Simulation summary

## 4H polytype of SiC (P6₃mc) in which titanium occupies 1.56% of the carbon sites (7.6×10²⁰ dopants per cm³), r2SCAN cell dimensions of the dopant-free crystal, periodic neutral dopants, k site 4-fold coordinated by Si, local point group m, spin-orbit effects excluded
LAK on r2SCAN geometries results
remark: not checked against measurements
number of mobile carriers per dopant in the bands of the host: 0.00

## wurtzite ZnO (P63mc), S on O's site, charge +1, spin 1/2, about C1 symmetry, nucleus: S with 4 Zn at 2.26 to 2.28 Å, part of the defect and with the most spin
r2SCAN on HSE06 geometries results
remark: this charge is never the stable one; not fully relaxed; probably depends on the cell's size; sensitive to the k-mesh
³³S nuclear quadrupole coupling constant: -5.80 MHz
atomic spin population (Voronoi partitioning): 0.102 electrons

## hydroxylated rutile SnO2(110), with 4.7 terminal OH and 4.7 bridging OH per nm², reaction O-H* + GaCl3 → O-GaCl2* + HCl (first ligand exchange), 1.29 nm² cell
r2SCAN+rVV10 results
remark: this method missed its lab check on barriers; a lower path may exist; sensitive to the slab's thickness
E<sub>TS</sub> relative to separated reactants: -0.68 eV
reverse activation energy from the adsorbed products: 0.19 eV

## cubic diamond (C), tin–vacancy pair, charge +1, spin 1/2, about C2h symmetry, nucleus: C with 3 C at 1.51 Å and 1 Sn at 2.09 Å, with the most spin, mean of 2 alike
DD-PBE0 on HSE06 geometries results
isotropic ¹³C hyperfine coupling constant: 69.1 MHz
¹³C anisotropic hyperfine parameter b (A∥ = a + 2b): 27.6 MHz
atomic spin population (Voronoi partitioning): 0.232 electrons

## adsorbate-free β-Si<sub>3</sub>N<sub>4</sub>(10-10), surface N atom (bonded to 3 Si; 2.0 Å below the adsorbate-free surface's top heavy atom) beside reacted aniline (split into C6H6N (on Si) and H (on N)), surface coverage 0.76 nm⁻²
r2SCAN ΔSCF on r2SCAN+rVV10 geometries results
remark: its lab check passed, but had no case like this; other products may be lower
N 1s BE (vs. E<sub>vac</sub> of the adsorbate-free surface, one-point calibration to experiment): 402.85 eV
nitrogen 1s core-electron binding energy shift (ΔCEBE) from the same level in the substrate: -0.66 eV
N 1s core-level shift excluding final-state screening, relative to the same line of the substrate: -0.60 eV
N 1s final-state shift vs. the substrate line: -0.06 eV

## MgO (magnesium oxide), migration of the C<sub>O</sub>–V<sub>O</sub> pair, path: the lowest for long-range travel, charge -2
HSE06 results
remark: not checked against measurements
migration barrier: 4.72 eV

## m-HfO<sub>2</sub>, lanthanum atom occupying a hafnium lattice site complexed with a zirconium atom occupying a hafnium lattice site, charge -1, atom: O with 1 Zr at 1.97 Å, 1 Hf at 2.07 Å and 1 La at 2.26 Å, 2.0 Å from the defect
PBEsol ΔSCF on r2SCAN geometries results
remark: such values missed their lab check
O 1s core-level shift relative to the same site in the perfect crystal: -0.56 eV
O 1s core-level binding energy shift relative to the average over O sites in the perfect crystal: -0.80 eV

## wurtzite-structured AlN(0001) thin film with ruthenium (0001) top and bottom electrodes shorted together, 8 cation planes thick, hcp Ru strained to fit the film, abrupt single-domain model, with 1/3 H added for each outermost cation at its top interface, polarized toward the top interface
PBEsol with a finer k-mesh on r2SCAN+rVV10 geometries results
remark: not checked against measurements; includes any change in the interface's reconstruction
interface hydrogenation energy with respect to the stoichiometric interface and H<sub>2</sub> at 0 K, with no corrections applied: -0.41 eV per H added

## gaseous InF3(SMe2), name: (dimethyl sulfide)trifluoroindium
CCSD(T)//ωB97X-D3(BJ) results
remark: not checked against measurements
vertical IP: 11.11 eV
IE_ad (cation made up of loosely associated fragments): 9.47 eV
electron affinity at the fixed neutral geometry: 0.18 eV
EA_adiab: 1.35 eV
vertical detachment energy of the anion: 2.80 eV

## 4H-SiC, germanium atom occupying a silicon lattice site complexed with a magnesium atom occupying a silicon lattice site, hk configuration on Si sites, total magnetic moment 3 μ_B for q = +1 and 2 μ_B for q = 0
HSE06 results
remark: the pair isn't bound at some charges
ΔQ in the one-dimensional configuration coordinate diagram (+1/0): 0.76 amu^½ Å
maximum atomic displacement between charge states +1 and 0: 0.06 angstrom

## amorphous phase of In-Ga-Zn-O with 5:1:3 cation stoichiometry, In atom (neighbours O at 2.01, 2.09, 2.13, 2.14 and 2.32 Å; nearest metal In at 3.13 Å; 2.61 Å from the defect) at interstitial H (charge +1; as a hydroxyl; nearest metals Zn at 2.6 Å, In at 2.6 Å, In at 2.7 Å, In at 2.7 Å and In at 2.8 Å)
r2SCAN results
remark: not checked against measurements; a learned potential made the glass; without the cell's charged background, about 0.2 eV higher per unit of positive charge; with the core hole its sign may differ
initial-state indium 1s core-electron binding energy minus its mean value in the film without defects: 0.17 eV
initial-state In 1s core-level binding energy shift relative to the same atom in the defect-free structure: 0.27 eV

## a-InGaZnO<sub>4</sub> (cooling rate 3 K/ps), O atom (bonded to 2 In and 1 Ga; 3.84 Å from the defect) at interstitial H (charge -1; as a hydroxyl; nearest metals Zn at 2.5 Å, In at 2.6 Å, In at 2.7 Å, In at 2.7 Å and In at 2.7 Å)
r2SCAN results
remark: such values missed their lab check; a learned potential made the glass; metals trap two of the electrons, and in HSE06 such forms are almost never as stable as charge +1; includes a lasting rearrangement of the glass
¹⁷O quadrupole coupling constant (C_Q): 5.35 MHz
quadrupolar asymmetry parameter η<sub>Q</sub>: 0.09

## otherwise unpassivated GaAs(110) surface, reaction AsH2C(CH3)3(g) + CH3* → AsHC(CH3)3* + CH4(g) (exchange with a surface group; the molecule's H atom bonds to the surface group's C atom, and the rest of the molecule stays on the surface) at a surface Ga atom, next to an H-covered As atom, in-plane cell area 1.35 nm²
r2SCAN+rVV10 results
remark: not checked against measurements
precursor-state adsorption energy before reaction (negative = bound): -1.10 eV
overall reaction energy, from separated reactants to separated products: -0.90 eV
energy of the separated products relative to the separated reactants, at the best site found: -0.98 eV
E<sub>rxn</sub> with the gaseous product still adsorbed, relative to the separated reactants: -1.11 eV
desorption energy of the gaseous product: 0.21 eV

## the intermediate in the aqueous cleavage of the Si-H bond of Si(OH)3-H by water (helped by H3PO4), 3 further explicit waters, etchant at 1 mol/L, associative path; at this point: adduct
B3LYP-D4/C-PCM results
Si–H_LG distance (LG: leaving group): 1.469 angstrom

## the reaction NiI* → Ni* + I* on Al-terminated Ni2Al3(10-11)
RPBE//rev-vdW-DF2 results
barrier height from the adsorbed reactant to the transition state: 0.42 eV

## pristine Rh(111), band of the antisymmetric C-H stretch of CH3 bonded to Si (6 modes per cell) at the reacting site after the step SiMe3(NMe2) → SiMe3* + NMe2*, 1.0 nm² supercell
r2SCAN+rVV10 results
remark: such values missed their lab check in r2SCAN+rVV10; the product may have lower forms
harmonic vibrational frequency (intensity-weighted average): 3054 cm⁻¹
anharmonic vibrational frequency in the Morse approximation: 2924 cm⁻¹
ν̃_harm with H replaced by ²H: 2259 cm⁻¹